1. missing In atom near the HfO₂/InAs(001) interface, In-terminated on the InAs side, InAs side of interface 2 between the lower cation-terminated InAs(001) surface and HfO₂, depth 0.2 Å, site bonded to 2 As and 3 O: HSE06 (remark: one site in one model; one charge is only metastable; includes a wider rearrangement of the stack; the carrier is trapped on other atoms nearby; the defect moves or rebonds away from this site; not converged with the cell's size; this method missed its lab check; includes rebonding) mass-weighted displacement ΔQ between charge states 0 and -1 56.7 amu^½ Å
2. SrZrO₃ (perovskite, 8 f.u. cell, 1 Na in place of Sr, 1 F in place of O), most stable configuration found, stress-free, Pm symmetry, pseudocubic setting (a ≤ b ≤ c): PBEsol on r2SCAN+rVV10 geometries (remark: not checked against measurements) site-averaged aa component of the Zr Born effective charge tensor 6.03 e, mean Born effective charge Z*bb of Zr 5.94 e, mean Z*cc(Zr) 5.66 e, site-averaged aa component of the O Born effective charge tensor -2.85 e, mean Born effective charge Z*bb of O -2.83 e, mean Z*cc(O) -2.66 e
3. α-cristobalite SiO₂(101) surface with 4.9 single silanols/nm², etch step (*O)3SiF + HF(g) → (*O)2SiF2 + *OH (HF breaking the Si-O back bond; biaxially strained by -2%), simulation cell of 1.57 nm²: HSE06-D3(BJ)//r2SCAN+rVV10 with a CCSD(T) cluster correction (remark: r2SCAN+rVV10 missed its lab check on barriers; a lower path may exist) activation barrier relative to the adsorbed reactants 1.85 eV, transition-state energy minus the sum of the isolated reactant energies 1.23 eV, Ea (reverse) 0.96 eV
4. molybdenum disilicide in P6₂22, C40-type structure, fully relaxed shear deformation in the (0001)[011̄0] system: PBEsol (remark: not checked against measurements; treated as a metal, though r2SCAN gives it a small gap) critical engineering shear strain at the stress peak 21 %
5. pentatitanium trisilicide in P6₃/mcm, V_Si–He complex, He coordination: 2 Ti, includes vacancy creation, reference states: gaseous He, pure element for removed Si: PBEsol on rescaled r2SCAN geometries (remark: not checked against measurements) solution energy without ZPE correction 5.36 eV, energy of dissolution (r2SCAN ZPVE included) 5.43 eV
6. monoclinic hafnium dioxide, C_O-Mg_Hf complex, charge -1, spin 1/2, on the O site with 3 Hf at a mean 2.08 Å, about C1 symmetry, nucleus: Hf with 6 O at 2.08 to 2.31 Å and 1 C at 2.21 Å, 2.21 Å from the atom with the most spin: DD-PBE0 on HSE06 geometries (remark: this charge is never the stable one; the isotropic part lacks core polarization) isotropic component of the ¹⁷⁷Hf hyperfine tensor 18.9 MHz, ¹⁷⁷Hf anisotropic hyperfine parameter b (A∥ = a + 2b) 1.89 MHz
7. amorphous ternary oxide containing indium and gallium in a mole ratio of 1 to 2, O atom (bonded to 1 In and 3 Ga; 3.03 Å from the defect) at interstitial H (charge +1; as a hydroxyl; nearest metals Ga at 2.5 Å, In at 2.9 Å, In at 2.9 Å, Ga at 3.0 Å and Ga at 3.2 Å): HSE06 on r2SCAN geometries (remark: such values missed their lab check; a learned potential made the glass; the structure isn't a minimum in HSE06) C_Q(¹⁷O) -1.73 MHz
8. the reaction MoCl4* → MoCl3* + Cl* on Mo(110) precovered with 14.3 Al per nm², 1.12 nm² cell: harmonic transition-state theory on r2SCAN+rVV10//rev-vdW-DF2 (remark: the same calculation in rev-vdW-DF2 missed its lab check on clean surfaces' barriers; it may split as it lands; may be too fast, as any rise to the separated fragments isn't counted; further bonds break past the saddle) log10(kf/s⁻¹) at 200 °C 7.0, log10(kf/s⁻¹) at 300 °C 8.1, log10(kf/s⁻¹) at 400 °C 8.8
9. Ta3N5 in Cmcm, Ag on Ta's site, on the 8f site with 6 N neighbours at a mean 2.09 Å: r2SCAN with HSE06 band edges zero-phonon line (ZPL) for electron capture at q = -1 1.36 eV, lattice reorganization energy λ (e⁻ capture, initial q = -1) 0.46 eV, mean energy of the phonons coupled to electron capture by a center of charge -1 61 meV, lower limit on the Huang–Rhys factor for electron capture by a center of charge -1 7.5, classical barrier for nonradiative electron capture in the -1 charge state 0.44 eV, luminescence band width at 300 K for capture of an electron by the defect with charge -1 0.43 eV
10. Co guest atoms at the symmetric (112̄3)[11̄00] tilt boundary of hcp Ru, Ru-site substitution, solute areal density 1.21 nm⁻²: LDA + Landauer transport (remark: the same calculation in r2SCAN missed its lab check on pure metals' clean boundaries; what a magnetic solute adds depends strongly on the functional; the functionals differ on the solute's moment; may not be converged; its magnetic state is unsure) excess specific resistance relative to the clean boundary -0.017 fΩ m², RA 0.628 fΩ m², R̄ 52.2 %, G/A (Landauer) 0.8312 ×10¹⁵ S/m²
11. interstitially incorporated Be in amorphous Ru₅₀Ti₅₀, inserted into the largest voids, then relaxed, average over sites: PBEsol on r2SCAN geometries (remark: not checked against measurements; a learned potential made the glass; the glass settled further at some sites) heat of solution relative to bulk Be -0.10 eV, E_sol at the TS of the minimum-barrier hop (vs. bulk Be) 0.76 eV
12. corundum (aluminium oxide), C_O-Y_Al complex, charge -1, spin 1/2, about C1 symmetry, nucleus: Al with 5 O at 1.88 to 2.09 Å and 1 C at 1.96 Å, 1.96 Å from the atom with the most spin: r2SCAN on HSE06 geometries (remark: the isotropic part lacks core polarization) isotropic ²⁷Al HFCC -24.8 MHz, axial part b of the aluminum-27 hyperfine interaction (A∥ = A_iso + 2b) 2.12 MHz